GeSi2N4 (Pm, No. 6), substitutional Se on the N site (Se_N) (site 4 of 8), 1 of 16 replaced by rVV10 (remark: doubtful: it includes the strain energy of another functional's geometry) -> substitution energy 5.48 eV
AgCuF4 (P21/c) by MS2 (remark: doubtful: the gap is so narrow that the bands may be crossed or inverted) -> calculated smallest direct gap 0.121 eV